## Ti2MoFe5B2 [P4/mbm, No. 127]
r²SCAN results
electrons per atom (filled shells, B 2p): 2.7
band centre from the Fermi level (filled shells, B 2p): -4.43 eV

## Ba2AuZnGe2 [P-6m2, No. 187]
r²SCAN results
electrons per atom (filled shells, Ge 4s): 1.7
band centre from the Fermi level (filled shells, Ge 4s): -7.92 eV
electrons per atom (filled shells, Ge 4p): 3.9
band centre from the Fermi level (filled shells, Ge 4p): -1.67 eV

## tau-phase Tm2Ni21B6
r²SCAN results
electrons per atom (filled shells, Tm 5d): 2.5
band centre from the Fermi level (filled shells, Tm 5d): -3.12 eV
electrons per atom (filled shells, Ni 3d): 8.8
band centre from the Fermi level (filled shells, Ni 3d): -2.10 eV
electrons per atom (filled shells, B 2p): 2.8
band centre from the Fermi level (filled shells, B 2p): -4.75 eV

## NaPb2RhO6 [R3, No. 146]
r²SCAN results
electrons per atom (filled shells, O 2p): 4.9
band centre from the Fermi level (filled shells, O 2p): -3.35 eV